First-principles data

- GaHg2Mg5 (#140): r2SCAN ΔE_f -0.20 eV atom⁻¹
- Al3Si10P3 (#25): HSE06 computed minimum vertical gap between the valence and conduction bands 1.32 eV
- LiMg11HgAu5Al6O24 (P2/m): r2SCAN computed Kane energy at the minimum direct band gap 0.00 eV
- K2Zn2As2Br (I4/mmm), (103) surface: r2SCAN specific surface energy 0.40 J/m^2
- MoAl6O12 (#148), (11-23)-oriented surface: r2SCAN specific surface energy 1.77 J/m^2
- ordered Ba0.5Sr0.5O (#227): HSE06 computed band gap E_g 3.84 eV
- BiLiSe2 (#92): HSEsol ΔE_f -0.77 eV atom⁻¹
- Mg5Al6O14 (Pmma): HSE06 computed band gap E_g 5.97 eV
- CuTaSe2 (P63mc): r2SCAN ΔE_f -0.60 eV atom⁻¹
- ZrSc2C4 (#123): r2SCAN bulk elastic modulus 169 GPa
- Be10TiSc (#191): r2SCAN bulk elastic modulus 120 GPa
- CdEuCaSb2 (#36): r2SCAN+rVV10 ΔE_f -0.97 eV atom⁻¹
- LaY2Si6N11 (P4bm), (101) surface: r2SCAN specific surface energy 2.12 J/m^2
- chalcopyrite cadmium silicon arsenide, (1 1 0)-oriented surface: r2SCAN+rVV10 specific surface energy 0.76 J/m^2
- Re4W3Al4NaO27 (#7): r2SCAN, for the best-conducting or the mean polarisation lowest plasmon energy for the most conductive or the average polarisation 1.93 eV
- silicon carbide (SiC) (#184): r2SCAN, for one domain at 0 K absolute value of the piezoelectric charge constant d_33 along the c axis 1.0 pC/N